Calculated properties

At the PBEsol level, trigonal AlBN2 (P3m1, No. 156) (biaxially strained by -1.6% in the (0001) plane) shows a lattice constant a of 2.806 Å and a lattice constant c of 4.692 Å.